Compound & Symmetry & Functional & Formation enthalpy [eV/atom] & lab value \\
\hline
C$_{14}$H$_{12}$CdN$_6$O$_2$S$_2$ & P2$_1$/c & r2SCAN+rVV10 & -0.1 & - \\
Zn$_2$(PO$_4$)F & C2/c & r2SCAN meta-GGA & -2.2 & - \\
cesium plutonium chloride (Cs$_2$Pu$_2$Cl$_7$) & Cmmm & r2SCAN+rVV10 & -2.4 & - \\
intermetallic ScPdAu & Cmcm & r2SCAN meta-GGA & -0.8 & - \\
Zr3Ir2Cu & Cmmm & r2SCAN meta-GGA & -0.7 & - \\
Fr2SbI5 & I4mm & r2SCAN+rVV10 & -1.1 & - \\
Nb12In3Al & Pmmm & r2SCAN meta-GGA & -0.1 & - \\
lanthanum europium hydride (La$_2$EuH$_8$) & Immm & r2SCAN meta-GGA & -0.7 & - \\
cesium niobium iodide (Cs$_3$Nb$_2$I$_9$) & P6$_3$/mmc & r2SCAN+rVV10 & -1.1 & - \\
Pb3SnBr6Cl2 & C2/m & r2SCAN+rVV10 & -1.0 & - \\
Cr(SO$_4$)F & P-1 & r2SCAN+U & -2.0 & - \\
KLaSiTe$_4$ & P2$_1$ & r2SCAN+rVV10 & -1.1 & - \\
Hf5VSi4 & P4/m & r2SCAN meta-GGA & -0.8 & - \\
thallium copper bromide (Tl$_2$CuBr$_4$) & P4/mmm & r2SCAN+rVV10 & -0.7 & - \\
Te$_2$S$_3$Cl & P-1 & r2SCAN+rVV10 & -0.1 & - \\
FrSb & P212121 & r2SCAN+rVV10 & -0.6 & - \\
intermetallic YIr$_3$Ga$_2$ & P6/mmm & r2SCAN meta-GGA & -0.7 & - \\
Pb4PuTe5 & I4/mmm & r2SCAN+rVV10 & -0.7 & - \\
lithium neptunium chloride (LiNpCl$_5$) & C2/c & r2SCAN+U & -2.0 & - \\
intermetallic BaMg$_2$PtGa & P4/mmm & r2SCAN meta-GGA & -0.6 & - \\
argyrodite-type Ag$_8$SiS$_6$ & Pna2$_1$ & r2SCAN meta-GGA & -0.3 & - \\
C12H9BrClN3O4 & P-1 & r2SCAN+rVV10 & -0.2 & - \\
BaFe2Se3 & Pmc21 & r2SCAN+rVV10 & -1.1 & - \\
RbTmSiSe4 & P21/m & r2SCAN+rVV10 & -1.4 & - \\
cobalt sulfate & P3$_1$21 & r2SCAN+U & -1.5 & CoSO4 (phase not stated): formation enthalpy -205.5 kcal/mol (298 K) \\
La12Ga5Sn & Immm & r2SCAN meta-GGA & -0.5 & - \\
intermetallic LaAu$_2$GaAl & P4/nmm & r2SCAN meta-GGA & -0.8 & - \\
MnCr$_2$GeTe$_6$ & R3 & r2SCAN+rVV10 & -0.3 & - \\
Hf$_4$AlC$_2$Sb & P-6m2 & r2SCAN meta-GGA & -0.8 & - \\
intermetallic Ti$_5$Nb$_5$V$_2$ & C2/m & r2SCAN meta-GGA & 0.0 & - \\
potassium silver titanium fluoride (KAgTiF$_6$) & P312 & r2SCAN meta-GGA & -3.0 & - \\
C$_{15}$H$_{18}$N$_2$O$_2$ & P-1 & r2SCAN+rVV10 & -0.2 & - \\